Computed values

Within transition-state theory on optB88-vdW//r²SCAN+rVV10 (no better than guessing on published processes), the initial uptake of trichloro(cyclopentadienyl)hafnium with no inhibitor on Cu2O(100) with 5.6 bridging OH per nm² (a model of copper's native oxide) versus amorphous SiO2 with 4.1 OH per nm² (precursor at 10 Pa) (remark: r2SCAN+rVV10 missed its lab check on sticking probabilities; first steps on ideal surfaces, not a film's selectivity; one patch of a glass that a learned potential made; the slab has a lower form; this approach missed its lab check on selectivity; uptake on SiO2 may be too low) is found to have an orders of magnitude in uptake-rate ratio, oxidized Cu over SiO₂, at 150 °C of 0.1, an orders of magnitude in uptake-rate ratio, oxidized Cu over SiO₂, at 250 °C of 0.7 and an orders of magnitude in uptake-rate ratio, oxidized Cu over SiO₂, at 350 °C of 0.9.